Computed values

Crystal; Symmetry; Method; Remark; Energy of mixing ΔE_mix (reference states: Mg₂Si and Mg₂Ge, both in space group Fm3̄m) [meV/atom]
ordered Mg₂Si₀.₂₅Ge₀.₇₅; Pm3̄m; HSE; doubtful: it includes the strain energy of another functional's geometry; 0.041